We ran r²SCAN on orthorhombic Sr3InGaSi2 (Imm2, #44) and found that its imaginary part of the dielectric constant due to interband transitions at 3 eV is 13 and its imaginary part of the dielectric constant due to interband transitions at 5 eV is 6.2.